Simulation summary

r2SCAN+rVV10 gives the reaction O-Si(nPr)(OMe)2* + H → O-Si(OMe)2* + C3H8 (ligand's removal by a hydrogen atom; following O-H* + Si(nPr)(OMe)3 → O-Si(nPr)(OMe)2* + MeOH; the grafted Si is bonded to one O of the surface) on α-cristobalite SiO2(101) with 4.9 single silanols per nm² (1.63 nm² cell) a net charge of the reacting Si atom from Bader analysis of the transition state of 2.77 e, a net charge of the reacting C atom from Bader analysis of the transition state of -0.38 e and a net charge of the reacting H atom from Bader analysis of the transition state of -0.07 e.